First-principles data

DFT-r2SCAN gives In diffusion along the Σ7 (21-30)[0001] symmetric tilt grain boundary in hcp Ru (remark: this method missed its lab check) an energy of the substitutional In above the most stable state of In there of 0.00 eV, an energy of the pair of substitutional In and a vacancy on Ru sites above the most stable state of In there of 0.95 eV and an energy of the In interstitial or interstitialcy above the most stable state of In there of 1.08 eV.